DFT results

formula & space group & method & DOS within ~0.4 eV of EF [states/eV per atom] \\
\hline
Y3Pt2Cd4 & C2/m & r²SCAN & 0.427 \\